Computed values

PET-OMat-S (machine-learned potential) predicts that tetragonal TiRh4Zn2Ga [No. 123] has a compression modulus of 184 GPa.
hybrid DFT (HSE06) gives tetragonal Pd2Au2Zn [No. 139] a compression modulus of 150 GPa.
DFT (PBEsol) predicts that tetragonal RhCo2Sn [No. 123] has a compression modulus of 193 GPa.
hybrid DFT (HSE06) gives monoclinic ordered ScP0.25As0.25Sb0.5 [No. 10] a compression modulus of 83 GPa.
BEEF-vdW predicts that cubic Ba3PCl3 [No. 221] has a compression modulus of 28 GPa.
SevenNet-l3i5 (machine-learned potential) predicts that orthorhombic NdGeBi [No. 63] has a compression modulus of 55 GPa.
optB88-vdW gives tetragonal LiBa2CuO4 [No. 123] a compression modulus of 88 GPa.
hybrid DFT (HSE06) predicts that tetragonal BaRuCoAs2 [No. 119] has a compression modulus of 87 GPa.
DFT-LDA gives Bi2S2Se [Immm] a compression modulus of 41 GPa.
HSE12s gives CaNiCuSi2 [I-4m2] a compression modulus of 104 GPa.
PET-OMAD-S+D3(BJ) (machine-learned potential) gives rhombohedral ordered Mg0.2Cd0.8Se0.2Te0.8 [No. 160] a compression modulus of 45 GPa.
DFT (PBEsol) gives monoclinic Ga2Te3 [No. 9] a compression modulus of 27 GPa.
SevenNet-0 (machine-learned potential) gives Na2SiSO6 [R3] a compression modulus of 112 GPa.
DFT (PBEsol) predicts that rhombohedral RaPdCl6 [No. 166] has a compression modulus of 24 GPa.
PET-MAD-S 1.6 (machine-learned potential) gives orthorhombic ordered Mg0.4Cd0.4Zn0.2Te [No. 44] a compression modulus of 39 GPa.
MACE-MPA-0 (machine-learned potential) gives monoclinic CaNi2B2 [No. 15] a compression modulus of 117 GPa.
PET-MAD-S 1.6 (machine-learned potential) gives monoclinic Mg3Zn3S2Se4 [No. 8] a compression modulus of 57 GPa.
In experiments on CdTe (cubic, F-43m) at ambient pressure, the bulk modulus is 42.4 GPa (298 K). DFT (PBEsol) predicts that cubic CdTe (at a pressure of 1 GPa) has a compression modulus of 46 GPa.
DFT-LDA predicts that trigonal NaScS2O8 [No. 164] has a compression modulus of 56 GPa.
MACE-MPA-0 (machine-learned potential) gives cubic BaSrAgBi [No. 216] a compression modulus of 25 GPa.
PET-OMAD-S (machine-learned potential) predicts that rhombohedral AgBiTe2 [No. 166] has a compression modulus of 50 GPa.
SevenNet-0 (machine-learned potential) gives orthorhombic V3Pd6ZnCd2 [No. 65] (remark: doubtful: it relaxed to a cell whose proportions differ from the given one's by over 8%) a compression modulus of 172 GPa.
DFT (r2SCAN) predicts that Fe2SiGe [P4/mmm] has a compression modulus of 238 GPa.
DFT (PBEsol) predicts that trigonal SrCa2As2 [No. 164] has a compression modulus of 40 GPa.